crystal  symmetry  case  functional  remark  result  experiment
KTaO3  Pm-3m  Mg substituting for K, 1 in 8  GGA-PBEsol  doubtful: the cell's symmetry or starting geometry may have kept it from a lower structure  calculated widest gap near the Fermi level 2.317 eV  KTaO3 (Pm-3m): band gap 3.6 eV (n-type)
Hg4SiSe6  Cc, monoclinic  -  r²SCAN  -  calculated widest gap near the Fermi level 0.389 eV; calculated gap between filled and empty levels 0.389 eV  -